compound & symmetry & case & method & result \\
\hline
Hf₂MoIn & No. 225 & - & DFT-r2SCAN & volume 19.7 Å³/atom \\
Ni5Sn & C2/m & - & DFT-r2SCAN & shear modulus 71 GPa; Young's modulus 188 GPa \\
AlGePo & No. 166 & (0001)-oriented surface & DFT-r2SCAN & surface energy 0.04 J/m2 \\
Sr₃₂V₇WN₃₂ & No. 1 & - & DFT-r2SCAN & density 4.66 g/cm³; energy above competing phases 23 meV/atom; cohesive energy 4.59 eV/atom \\
CaAg₂S₂ & No. 164 & - & DFT-r2SCAN & energy of formation -1.04 eV/atom \\
K₂PdS₂ & No. 71 & - & DFT-HSE06 & theoretical least direct gap 2.79 eV; theoretical band gap with spin-orbit coupling 2.24 eV \\
Ag₂SiP₂ & No. 122 & - & DFT-r2SCAN & electronic permittivity by r2SCAN 12.45 \\
PbGeF₆ & No. 14 & ISPIN = 1 & PBE0 & theoretical band gap 7.69 eV \\